Computed values

formula	symmetry	system	theory	lowest optical phonon at the zone centre (negative if imaginary) [cm⁻¹]
TaAu5	C2/m	-	r2SCAN meta-GGA	33.40
LaHBrI	R3m	0.5 GPa	HSE06+D3	82.77